Calculated properties

[MACE-MPA-0 (machine-learned potential)] C15 ZrCo₂ (Fd3̄m, cubic) (remark: without LO-TO splitting): highest-frequency Γ mode without LO–TO splitting = 278 cm^-1
[PET-MAD-S 1.6 (machine-learned potential)] K8NaLi3As4 (Imm2) (remark: without LO-TO splitting): highest-frequency Γ mode without LO–TO splitting = 280 cm^-1
[PET-OMat-S (machine-learned potential)] Ru2PtNiSi4 (Amm2) (remark: without LO-TO splitting): highest-frequency Γ mode without LO–TO splitting = 394 cm^-1
[SevenNet-0 (machine-learned potential)] Ru₃Cd₇ (Im3̄m, cubic) (remark: without LO-TO splitting): highest-frequency Γ mode without LO–TO splitting = 252 cm^-1
[MACE-MPA-0 (machine-learned potential)] La3Pt2O7 (I4/mmm) (remark: without LO-TO splitting): highest-frequency Γ mode without LO–TO splitting = 514 cm^-1
[SevenNet-l3i5+D3(BJ) (machine-learned potential)] C8H20AsLiO4 (C2/c) (remark: without LO-TO splitting): highest-frequency Γ mode without LO–TO splitting = 3098 cm^-1
[BEEF-vdW] GaBPAs (R3m, rhombohedral), under biaxial strain of +2.4% in the (0001) plane (remark: without LO-TO splitting): highest-frequency Γ mode without LO–TO splitting = 693 cm^-1
[SevenNet-0 (machine-learned potential)] Cd₃Pb₄S₃Se₄ (R3m, rhombohedral) (remark: without LO-TO splitting): highest-frequency Γ mode without LO–TO splitting = 235 cm^-1